Simulation summary

formula  space group  system  functional  remark  result
Al2MnGe  Cmcm  -  DFT-PBEsol  -  energy of formation -0.18 eV per atom
LuOF  R-3m  -  DFT-HSE06  -  calculated band gap 6.87 eV
FeLiC2O6  R-3  -  DFT-r2SCAN  not the ground state  lattice constant a 4.629 Å; lattice constant c 14.93 Å; density 3.286 g/cm³; mean distance to the nearest neighbour 1.447 Å
stannite-type ZnCu2GeSe4  -  +2% biaxial strain in the (100) plane, other dimensions held  DFT-r2SCAN  -  mean distance to the nearest neighbour 2.439 Å; shortest distance from Zn to its first shell of neighbours 2.510 Å; longest distance from Zn to its first shell of neighbours 2.510 Å
3R-Nb2CS2  -  +0.8% uniaxial strain along [11-20]  rev-vdW-DF2  -  density of states within about 0.2 eV of the Fermi level 0.323 states/eV per atom; energy relative to the unstrained cell 0.773 meV/atom; uniaxial stress, positive in tension 1.973 GPa
TiPbGe2O7  C2  -  DFT-HSE06  -  density 5.971 g/cm³; mean distance to the nearest neighbour 1.812 Å; lattice constant a 7.078 Å; lattice constant b 8.526 Å; lattice constant c 4.784 Å; β of the conventional cell 99.23 °
Al3MoTi2Sc2  I-4m2  -  PET-OMat-S (machine-learned potential)  -  elastic constant C44 63.55 GPa; Poisson's ratio (Hill average) 0.323; longitudinal speed of sound in a polycrystal 6.086 km/s; transverse speed of sound in a polycrystal 3.110 km/s; elastic Debye temperature 399.5 K
GaAl4P4As  I-4  -  GFN1-xTB (tight binding)  -  bulk modulus 69 GPa
Bi5InBa2  I4mm  -3.6% uniaxial strain along [110]  DFT-HSE06  -  volume 33.9 Å³ per atom
Al3Ga3InAs7  R3m  -2.25% biaxial strain in the (0001) plane, other dimensions held  DFT-PBEsol  -  hole mass (harmonic mean over directions) 0.203 m_e; energy relative to the unstrained cell 13.11 meV/atom; mean in-plane stress, positive in tension -4.175 GPa
In8CoLa2  P4/mmm  -  DFT-HSE06  -  bulk modulus 63 GPa
Ti3Si4C7  R3m  at 3 GPa  DFT-r2SCAN  -  median energy of the optical transitions 4.315 eV
NiCo2Mo3Si3  P3m1  -  DFT-r2SCAN  -  bulk modulus 204 GPa
Al2Ni5Mg  I4/mmm  on the lattice of MgPt5Al2  v2-sregTM  doubtful: the average over energy may be far from the value at the Fermi level itself, and can even change the other way  density of states within about 0.2 eV of the Fermi level 0.753 states/eV per atom
PtAl2Fe9  P-3m1  -  DFT-HSE06  -  calculated band gap 0.00 eV
Be4CdS3Te2  Imm2  +3.38% shear strain between [001] and [100]  LAK  -  calculated smallest direct gap 1.922 eV
MnSi2  Fm-3m  -  PET-OMat-S (machine-learned potential)  -  energy of formation -0.09 eV per atom
VNa3Te4  R3m  at 6 GPa  DFT-HSE06  -  calculated smallest direct gap 0.516 eV
alpha′-Ag3In  Pm-3m  -  MVS  -  density of states within about 0.2 eV of the Fermi level 0.284 states/eV per atom; mean Fermi velocity 12.96 10⁵ m/s
V2CSb  P63/mmc  -  OFR2  -  energy of formation -0.38 eV per atom
Zn3Pb4Se7  R3m  -  DFT-PBEsol  -  lattice constant a 4.031 Å; lattice constant c 70.82 Å; density 7.885 g/cm³; mean distance to the nearest neighbour 2.826 Å; shortest distance from Pb to its first shell of neighbours 2.988 Å; longest distance from Pb to its first shell of neighbours 3.037 Å
ScIr2Ga4  R-3m  -  DFT-HSE06  -  volume 16.0 Å³ per atom
Ni2CoSb8  P-1  -  DFT-PBEsol  -  lattice constant a 5.290 Å; lattice constant b 6.371 Å; lattice constant c 7.614 Å; density 7.993 g/cm³; mean distance to the nearest neighbour 2.550 Å
AgCuIn2Se4  I-42m  -  MACE-MPA-0 (machine-learned potential)  -  bulk modulus 46 GPa